With RPBE on r2SCAN geometries, we obtain for the (0001) ESF in hexagonal Sc (space group P6$_3$/mmc) (remark: not checked against measurements) a fault energy of 255 mJ/m².
Calculations on the (111) intrinsic stacking fault in cubic GaP (space group F$\bar{4}$3m) (2% in-plane biaxial compression) with DFT (r2SCAN) (remark: not checked against measurements) yield a fault energy of 30.4 mJ/m².
With LDA on r2SCAN geometries, we obtain for the anti-phase boundary on the (110) plane in cubic ZnSe (space group F$\bar{4}$3m) (after in-plane rigid-body translation from the ideal structure, 3% compressive strain normal to the plane, including work against the constant stress) (remark: not checked against measurements) a fault energy of 1858 mJ/m².
With RPBE on r2SCAN geometries, we obtain for the (111) coherent twin boundary with an anion twin plane in cubic NbC (space group Fm$\bar{3}$m) (remark: not checked against measurements) a fault energy of 599 mJ/m².
Calculations on the superlattice intrinsic stacking fault (SISF) on (111) in cubic Al$_3$Sc (space group Pm$\bar{3}$m) (1/3[$\bar{1}$$\bar{1}$2] shift, compressed by 3% perpendicular to the fault, work against the constant load included) with LDA on r2SCAN geometries (remark: the same calculation in r2SCAN missed its lab check) yield a fault energy of 214 mJ/m².
Calculations on the anti-phase boundary on the (110) plane in cubic AlAs (space group F$\bar{4}$3m) (after in-plane rigid-body translation from the ideal structure, 3% compressive strain normal to the plane, including work against the constant stress) with DFT (r2SCAN) (remark: not checked against measurements) yield a fault energy of 1021 mJ/m².
With HSE06 on r2SCAN geometries, we obtain for the twinned slab bounded by two (111) twin boundaries three interplanar spacings apart in cubic GaSb (space group F$\bar{4}$3m) (both interfaces combined) (remark: not checked against measurements) a fault energy of 40.9 mJ/m².
With PBEsol on r2SCAN geometries, we obtain for the intrinsic stacking fault on the (111) plane of an fcc Ag$_{0.75}$Zn$_{0.25}$ random solid solution (no segregation) (remark: the same calculation in r2SCAN missed its lab check) a fault energy of -6.0 mJ/m².
With PBEsol on r2SCAN geometries, we obtain for the (111) intrinsic stacking fault in a zinc-blende Ga$_{0.833}$In$_{0.167}$As random alloy (no segregation) (remark: the same calculation in r2SCAN missed its lab check) a fault energy of 42.8 mJ/m².
Calculations on the (111) intrinsic stacking fault in cubic Pd (space group Fm$\bar{3}$m) (3% out-of-plane compression, with work against the resulting constant stress counted in the energy) with RPBE on r2SCAN geometries (remark: not checked against measurements) yield a fault energy of 167 mJ/m².
With PBEsol on r2SCAN geometries, we obtain for the coherent twin interface on the (111) plane in cubic C (space group Fd$\bar{3}$m) (n = 2×10²⁰ cm⁻³) (remark: not checked against measurements) a fault energy of 104 mJ/m².
Calculations on the coherent twin interface on the (112) plane in cubic Nb (space group Im$\bar{3}$m) (2% biaxial in-plane compression, following lateral sliding out of the ideal configuration) with DFT (r2SCAN) (remark: not checked against measurements) yield a fault energy of 256 mJ/m².
With DFT (r2SCAN), we obtain for the (111) ESF in cubic Rh (space group Fm$\bar{3}$m) (remark: not checked against measurements) a fault energy of 236 mJ/m² and a fault energy before relaxation of 239 mJ/m².
Calculations on the 3SSF (5,3) on (0001) in hexagonal SiC (space group P6$_3$mc) (polytype 4H (Ramsdell), Zhdanov stacking sequence running towards the Si face) with DFT (r2SCAN) (remark: not checked against measurements) yield a fault energy of -2.7 mJ/m².
Calculations on the intrinsic I$_1$ fault on the (0001) plane in hexagonal ZnO (space group P6$_3$mc) (p = 2×10²⁰ cm⁻³) with LDA on r2SCAN geometries (remark: not checked against measurements) yield a fault energy of 25.7 mJ/m².
With PBEsol on r2SCAN geometries, we obtain for the coherent twin interface on the (111) plane in cubic GaAs (space group F$\bar{4}$3m) (rotation-type twin) (remark: not checked against measurements) a fault energy of 22.6 mJ/m².
With PBEsol on r2SCAN geometries, we obtain for the intrinsic stacking fault on the (111) plane of an fcc Ag$_{0.917}$Zn$_{0.083}$ random solid solution (no segregation) (remark: the same calculation in r2SCAN missed its lab check) a fault energy of 15.7 mJ/m².
With LDA on r2SCAN geometries, we obtain for the coherent twin boundary on (111) in ZnS (space group F-43m) (a rotation twin, with 10×10²⁰ free holes per cm³) (remark: not checked against measurements) a fault energy of 8.8 mJ/m².
With LDA on r2SCAN geometries, we obtain for the antiphase boundary on (110) in InAs (space group F-43m) (after sliding sideways from the ideal structure, under 3% compressive strain along the plane's normal, counting the work against that constant stress) (remark: not checked against measurements) a fault energy of 379 mJ/m².
With PBEsol on r2SCAN geometries, we obtain for the (111) ESF in cubic Pt (space group Fm$\bar{3}$m) (remark: not checked against measurements) a fault energy of 322 mJ/m².
With DFT (r2SCAN), we obtain for the (0001) I2 intrinsic stacking fault in hexagonal GaN (space group P6$_3$mc) (short supercell) (remark: this method missed its lab check on alloys) a fault energy of 51.5 mJ/m².
With HSE06 on r2SCAN geometries, we obtain for the coherent twin interface on the (111) plane in cubic CdTe (space group F$\bar{4}$3m) (rotational twin, n-type, carrier concentration 10×10^20 cm^-3) (remark: not checked against measurements; the cell has little or no gap) a fault energy of 10.6 mJ/m².
With HSE06 on r2SCAN geometries, we obtain for the I2 stacking fault on (0001) in CdS (space group P63mc) (under 3% tensile strain along the plane's normal, counting the work against that constant stress) (remark: not checked against measurements) a fault energy of 9.3 mJ/m².
With RPBE on r2SCAN geometries, we obtain for the coherent twin interface on the (111) plane in cubic Al (space group Fm$\bar{3}$m) (biaxially stretched by 2% in the plane) (remark: not checked against measurements) a fault energy of 56.6 mJ/m².
With PBEsol on r2SCAN geometries, we obtain for the intrinsic stacking fault on the (111) plane of an fcc Au$_{0.917}$Sn$_{0.083}$ random solid solution (no segregation) (remark: the same calculation in r2SCAN missed its lab check) a fault energy of -14.5 mJ/m².
With RPBE on r2SCAN geometries, we obtain for the (111) coherent twin boundary with an anion twin plane in cubic ZrN (space group Fm$\bar{3}$m) (remark: not checked against measurements) a fault energy of 955 mJ/m².
With PBEsol on r2SCAN geometries, we obtain for the (111) intrinsic stacking fault in cubic Cu (space group Fm$\bar{3}$m) (short supercell) (remark: the same calculation in r2SCAN missed its lab check on alloys) a fault energy of 46.1 mJ/m².
With DFT (r2SCAN), we obtain for the twin lamella three spacings thick on (111) in BP (space group F-43m) (both faces together) (remark: not checked against measurements) a fault energy of 39.2 mJ/m² and a fault energy before relaxation of 53.6 mJ/m².
Calculations on the anti-phase boundary on the (110) plane in cubic ZnTe (space group F$\bar{4}$3m) (translated parallel to the fault from the ideal position, stretched 3% perpendicular to it at constant stress, mechanical work included) with DFT (r2SCAN) (remark: not checked against measurements) yield a fault energy of 1155 mJ/m².
Calculations on the (111) intrinsic stacking fault in cubic Au (space group Fm$\bar{3}$m) (short supercell) with DFT (r2SCAN) (remark: this method missed its lab check on alloys) yield a fault energy of 30.5 mJ/m².
With PBEsol on r2SCAN geometries, we obtain for the Holt-type inversion boundary lying in the (10$\bar{1}$0) plane of hexagonal BN (space group P6$_3$mc) (remark: not checked against measurements) a fault energy of 5222 mJ/m².
Calculations on the shifted (110) antiphase boundary in cubic BeSe (space group F$\bar{4}$3m) (after a lateral shift from the ideal structure) with PBEsol on r2SCAN geometries (remark: not checked against measurements) yield a fault energy of 650 mJ/m².